First-principles data

crystal & space group & system & method & remark & result \\
\hline
trigonal YIn2N3 & P-3m1, #164 & - & WC & - & calculated lowest direct bandgap 0.868 eV \\
rhombohedral Mn3PtN & R-3m, #166 & +3% biaxial strain in (10-10), no Poisson relaxation & GGA-PBEsol & doubtful & total energy per atom referenced to zero strain 22.75 meV per atom \\